With rev-vdW-DF2//r2SCAN+rVV10, we obtain for the reaction Al(Me2amd)2* + H(Me2amd)(g) → Al(Me2amd)3* + H* (on O) (Me2amd = N,N'-dimethylacetamidinate) at a top Al atom (originally bonded to 3 O) on bare α-Al2O3(0001) (1.37 nm² cell) (remark: not checked against measurements; a state may be metastable) a ΔE$_{uptake}$ of the ligand of 0.14 eV.